CaPtInSn [C2/m] was studied in r2SCAN, where its shear modulus G equals 38.7 GPa, its Young's modulus E equals 99.3 GPa, its Poisson's coefficient ν equals 0.28, its crystal density equals 8.59 g/cc, its modulus of hydrostatic compression equals 75.5 GPa and its elastic anisotropy (universal index) equals 0.83.

Within r2SCAN, cubic ErRh3B [Pm-3m, No. 221] is found to have a shear modulus G of 96.8 GPa, a Young's modulus E of 250 GPa, a Poisson's coefficient ν of 0.29, a crystal density of 11.3 g/cc, a modulus of hydrostatic compression of 200 GPa and an elastic anisotropy (universal index) of 0.37.